Within r2SCAN+rVV10, RhSiSe3Cl in P21/m is found to have a calculated energy gap of 1.37 eV.